First-principles data

r2SCAN+rVV10 with HSE06 band edges predicts that O_P in monoclinic germanium phosphide [No. 12] (4i site at (0.34, 0, 0.32), under the growth conditions most favorable for the defect) (remark: further charges may be stable) has a defect formation enthalpy with the Fermi energy at midgap of 1.94 eV.
r2SCAN with HSE06 band edges gives As on P's site in LaSiP3 [P21/c] (site 4e at 0.32 0.71 0.74, in the growth that favours it most) a defect formation enthalpy with the Fermi energy at midgap of 0.00 eV.
r2SCAN with HSE06 band edges gives Mg_Cu in InCuSiS4 [No. 82] (optimal growth conditions for forming the defect) a defect formation enthalpy with the Fermi energy at midgap of 0.44 eV.
r2SCAN with HSE06 band edges gives Ca_Bi in Bi2CaO4 [No. 15] (8f site at (0.08, 0.26, 0.99), most favorable growth conditions for the defect) a defect formation enthalpy with the Fermi energy at midgap of 0.95 eV.